Simulation summary

compound & space group & method & mixing energy relative to TeOSe and TeOS in the P21/m structure [meV/atom] \\
\hline
monoclinic Te4O4SeS3 & Cm & HSE06+D3 & -0.353 \\